DFT results

O-site C near the a-SiO2/a-InGaZnO4 interface, in the amorphous InGaZnO4, 2.2 Å away from interface 2 | TASK (remark: one site in one model; a metastable level in HSE06; the glass itself may hold the carrier; includes a wider rearrangement of the stack; an unsure charge correction; the same calculation in HSE06 missed its lab check) | (+3/+2) charge transition level above the a-InGaZnO4 VBM: 0.35 eV